| crystal | system | functional | remark | result |
|---|---|---|---|---|
| bare TiN(100) | reaction [C2H5S]* + MoCl5 → Cl* + [C2H5S]MoCl4* at a full inhibitor layer of diethyl disulfide (bound by Et2S2 → 2 C2H5S*; 2.8 per nm²), less one molecule per cell,, 1.78 nm² cell, gas at 10 Pa | transition-state theory on optB88-vdW//r2SCAN+rVV10 | not checked against measurements; from a constrained structure, not a true saddle; in the adsorbed product the ligand only bridges to the surface; the adsorbed precursor is ionized, so this holds only at about one per cell; with estimated vibrations | log10 of the net rate per site in s⁻¹, ignoring competing reactions (250 °C) 4.1; log10 of the net rate per site in s⁻¹, ignoring competing reactions (400 °C) 4.1; log10 of the net rate per site in s⁻¹, ignoring competing reactions (550 °C) 4.0 |
| W(110), with half a layer of O in threefold hollows (2×1) | reaction MoCl5 → MoCl4* + Cl* at a full inhibitor layer of (dimethylamino)trimethylsilane (bound by SiMe3(NMe2) → SiC3H9* + C2H6N*; 1.2 per nm²), less one molecule per cell,, 1.70 nm² cell | rev-vdW-DF2//r2SCAN+rVV10 | not checked against measurements; other bonds change too | reaction energy (from the separated reactants to the adsorbed products) -3.68 eV |
| amorphous HfO2 with 6.7 OH per nm² | reaction O-H* + MoCp2H2 → O-MoH(C5H5)2* + H2 (MoCp2H2 = bis(cyclopentadienyl)dihydridomolybdenum), 1.19 nm² cell, gas at 10 Pa | transition-state theory on HSE06-D3(BJ)//r2SCAN+rVV10 | r2SCAN+rVV10 missed its lab check on sticking probabilities; one patch of a glass that a learned potential made; with estimated vibrations | Arrhenius activation energy of the reaction from the adsorbed state (250 °C) 2.34 eV; log10 of the rate constant of the reaction from the adsorbed state in s⁻¹ (250 °C) -9.0; log10 of the reverse rate constant in s⁻¹ (250 °C) 3.3; log10 of the reaction probability per collision (250 °C) -12.0 |
| clean Ru(0001) surface | reaction [C6H5FN]* + Ru(tmm)(CO)3 → [C6H5FN]Ru(tmm)(CO)2* + CO (Ru(tmm)(CO)3 = tricarbonyl(trimethylenemethane)ruthenium) at a full inhibitor layer of FC6H4NH2 (bound by FC6H4NH2 → C6H5NF* + ½ H2; 2.5 per nm²), 1.57 nm² of surface per supercell | optB88-vdW//r2SCAN+rVV10 | not checked against measurements; an unconfirmed saddle | transition-state energy (relative to the separated reactants) 0.69 eV; activation barrier (from the adsorbed state) 1.48 eV |
| clean Cu(111) surface | reaction TiI4 → TiI3* + I* at a full inhibitor layer of butanethiol (bound by BuSH → C4H9S* + ½ H2; 6.1 per nm²), less one molecule per cell,, 1.48 nm² of surface per supercell | rev-vdW-DF2//r2SCAN+rVV10 | not checked against measurements; includes a rearrangement of the surface; other bonds change too; the inhibitors move aside, over an unknown barrier | reaction energy (from the separated reactants to the adsorbed products) -0.05 eV |
| methylated amorphous SiO2 (a model of SiOCH), with 2.8 Si-CH3 and 1.4 OH per nm², carrying the product of O-H* + MoCp2H2 → O-MoH2(C5H5)* + CpH | H2 adsorbed, 10 Pa gas pressure, 1.45 nm² cell | transition-state theory on rev-vdW-DF2//r2SCAN+rVV10 | not checked against measurements; one patch of a glass that a learned potential made; the slab may have a lower form | log10 of the equilibrium fractional coverage by the intact molecule, ignoring reactions (250 °C) -9.2 |
| clean Mo(110) surface | reaction Hf(MeCp)2Me2 → HfC12H13* + H* + CH3* + CH3* (in which further bonds part too; Hf(MeCp)2Me2 = dimethylbis(methylcyclopentadienyl)hafnium), 1.12 nm² of surface per supercell | optB88-vdW//r2SCAN+rVV10 | r2SCAN+rVV10 missed its lab check on barriers; a higher saddle may lie on the way; crowded by its periodic images; other bonds change too | transition-state energy (relative to the separated reactants) -1.86 eV; largest barrier from a minimum on the path itself 0.29 eV |